| Crystal | Symmetry | Functional | Remark | Result |
|---|---|---|---|---|
| RbCsAgAu3P2 | Cm | HISS+SOC | - | calculated band gap 1.47 eV |
| LaAu2ZnGe | I-4m2 | PET-OMat-S (machine-learned potential) | - | bulk modulus 88 GPa |
| monoclinic Rb2TeSOF4 | Cm | r2SCAN+D4 | - | volume 19.8 Å³ per atom |
| orthorhombic Sr2CaF6 | Immm | SevenNet-0 (machine-learned potential) | - | energy of formation -3.91 eV per atom |
| monoclinic scandium vanadate (ScVO4) | P2/c | PBEsol | - | mean electron mass 3.00 electron masses |
| BaAlF6 | Fm-3m | HSEsol | without LO-TO splitting | top optical phonon 592 cm⁻¹ |
| monoclinic Ba2LiMgAu4Zn4 | C2/m | PBEsol | - | elastic Debye temperature 186.7 K |
| tetragonal ZrGaGe2 | I4/mmm | HSE06 | - | density of states within about 0.2 eV of the Fermi level 0.483 states/eV per atom; mean Fermi velocity 5.736 10⁵ m/s |